Formula, Space group, Case, Functional, Remark, Work function Φ [eV]
HfSe(1 0 0), No. 109, 8.8 Å thick layer, r²SCAN+rVV10, -, 4.21
CaLaSe2, I41/amd, "(001) surface, 11.9 Å film", HISS, doubtful, 2.06
Ru3B, Cmcm, "(110) surface, 10.6 Å film", DFT-PBEsol, -, 4.57
CrPO5, -, "Si incorporated on the P sublattice (Si_P) in a sheet, 1-in-4 replacement", DFT-PBEsol, -, 6.82
RuRh4Pt4, -, "(100)-oriented slab, thickness t ≈ 8 Å (ordered-cell indices), Pd substitution at the outermost Pt sites", DFT-HSE06, -, 4.31
Au5Zn4Ge, P4/mmm, "(101) surface, 9.4 Å film", vdW-DF, -, 4.01
Bi3Te4, -, sheet, DFT-r2SCAN, -, 4.36
CoNiAl6(11-20), No. 160, 4.1 Å thick layer, r²SCAN+rVV10, -, 4.22
AgBi2F8(1 1 0), No. 12, 10.5 Å thick layer, DFT (LDA), -, 7.15
Ag2InSe2S(0 1 0), No. 9, 12.5 Å thick layer, DFT-HSE06, -, 6.16
Zr5Ti4Ir4(1 0 1), No. 87, 11.9 Å thick layer, DFT-r2SCAN, -, 3.58
Ti4GaAlN2, P-6m2, "(11-20) surface, 7.4 Å film", DFT (LDA), -, 3.08
Ta8Zn, -, "(110)-oriented slab, ca. 14 Å thick, outermost tantalum exchanged for titanium", HISS, doubtful, 3.78
LaPd2Sn2(1 0 0), No. 12, 8.4 Å thick layer, DFT-r2SCAN, -, 4.11
Mg3Ir2Ag(1 1 0), No. 123, 4.5 Å thick layer, r²SCAN+rVV10, -, 3.46
Mn2Hg5, P4/mbm, "(100) surface, 14.6 Å film", r²SCAN+rVV10, -, 4.20
Rh5Cu(1 1 0), No. 123, 5.7 Å thick layer, DFT-HSE06, -, 4.95
TaMo, -, "(001)-oriented slab, ≈11-Å-thick layer, film plane {110} in the underlying cubic frame", DFT-r2SCAN, -, 4.80
ZrSnTeS3, -, sheet, AM05, doubtful, 5.49
Zr2TiAl(1 1 0), No. 225, 7.2 Å thick layer, HSEsol, -, 4.08
ScZrSnC(11-20), No. 187, 5.0 Å thick layer, r²SCAN+D3(BJ)-ATM, -, 3.22
SrPtZn(11-20), No. 187, 4.3 Å thick layer, HSE12s+SOC, -, 2.86
RuCoNi(1 0 0), No. 12, 5.2 Å thick layer, DFT-PBEsol, -, 4.74
LaRhNiSnAs(1 0 1), No. 129, 11.9 Å thick layer, DFT-r2SCAN, -, 3.21